- film of I4/mcm Ta2Ni (101) on Pm-3m CsPbF3 (100): r2SCAN+rVV10 with HSE06 band edges (remark: this method failed a lab check: a barrier's change between two metals on one substrate) p-type barrier height 0.67 eV
- HfO2 covered by largely disordered Lu3Ta, interfacial oxygen 2 nm⁻²: r2SCAN with HSE06 band edges (remark: a learned potential made the glass; doubtful) p-type barrier height 4.595 eV